Calculated properties

When In$_{2}$Ni$_{6}$N (Fm-3m) is calculated with DFT-r2SCAN, the density of states within about 0.4 eV of the Fermi level is 0.583 states/eV per atom.
When Sc$_{2}$MgGe$_{2}$ (P4/mbm) is calculated with DFT (LDA), the density of states within about 0.4 eV of the Fermi level is 0.381 states/eV per atom.
When Cu$_{3}$SbSe$_{4}$ (P-43m) is calculated with rev-vdW-DF2, the density of states within about 0.4 eV of the Fermi level is 0.444 states/eV per atom.
We ran optPBE-vdW on Cd substituting for Ta (13-fold site) in Ta2Se (P4/nmm) (1 in 16) and found that its density of states within about 0.4 eV of the Fermi level is 0.482 states/eV per atom.
We ran vdW-DF on In substituting for Al (next to 10 Al and 3 Co) in Co2Al5 (P63/mmc) (1 in 20) and found that its density of states within about 0.4 eV of the Fermi level is 0.292 states/eV per atom.
When HfNbS2Te2 (Cm) is calculated with r²SCAN+D3(BJ) (remark: doubtful: the average over energy may be far from the value at the Fermi level itself, and can even change the other way), the density of states within about 0.4 eV of the Fermi level is 0.457 states/eV per atom.
We ran DFT-HSE06 on RuTi$_{6}$Si$_{11}$ (P1) (two widely spaced dopants) and found that its density of states within about 0.4 eV of the Fermi level is 0.347 states/eV per atom.
We ran DFT-PBEsol on the Au$_{\mathrm{V}}$ defect (site 1 of 3) in pentavanadium octasulfide (V$_{5}$S$_{8}$) (C2/m) (site fraction 1/10) and found that its density of states within about 0.4 eV of the Fermi level is 0.709 states/eV per atom, its spin polarisation near the Fermi level is 14.39 %, its net spin moment of the cell is 3.696 μB and its largest spin moment on one atom is 1.365 μB.
When Sc$_{4}$C$_{2}$SbP (P-6m2) is calculated with DFT-r2SCAN, the density of states within about 0.4 eV of the Fermi level is 0.218 states/eV per atom.
We ran DFT-r2SCAN on the Na$_{\mathrm{Ni}}$ defect (14-fold site) in Ni$_{4}$Ti$_{3}$ (R-3) (site fraction 1/16) and found that its density of states within about 0.4 eV of the Fermi level is 0.867 states/eV per atom.
We ran TASK on the Ge$_{\mathrm{Al}}$ defect (12-fold site) in Al$_{3}$C (R-3m) (site fraction 1/21) and found that its density of states within about 0.4 eV of the Fermi level is 0.192 states/eV per atom.
We ran r²SCAN+SOC on Al$_{3}$Pt$_{4}$MgCa$_{2}$ (P-4m2) and found that its density of states within about 0.4 eV of the Fermi level is 0.383 states/eV per atom.